Simulation summary

monoclinic IGZO in P2/m, No. 10, Ga vacancy next to Sn on the Ga site, Ga and Zn ordered in rows, charge -1, spin 1/2, about C1 symmetry, nucleus: O with 2 Ga at 1.88 to 2.21 Å and 2 Zn at 1.98 to 1.99 Å, 2.55 Å from the atom with the most spin / PBEsol on HSE06 geometries (remark: this charge is never the stable one) / a_iso(¹⁷O) -13.5 MHz / b(¹⁷O) in A∥ = a + 2b -13.0 MHz / spin density integrated over the atom's Voronoi cell 0.079 electrons
α-cristobalite SiO2(101) with 4.9 single Si-OH groups per nm², reaction O-Ta(NMe2)4* + H2O → O-Ta(NMe2)3(OH)* + HNMe2 (co-reactant's ligand exchange; following O-H* + Ta(NMe2)5 → O-Ta(NMe2)4* + HNMe2; the grafted Ta is bonded to one O of the surface), 1.63 nm² surface cell / HSE06-D3(BJ)//r2SCAN+rVV10 (remark: not checked against measurements) / adsorption energy before reaction (negative if bound) -0.68 eV / E(separated products) − E(separated reactants) -0.39 eV / reaction energy at the most stable site found, from separated reactants to separated products -0.66 eV / reaction energy from separated reactants to adsorbed products, before desorption -1.32 eV / desorption energy of the gaseous product 0.93 eV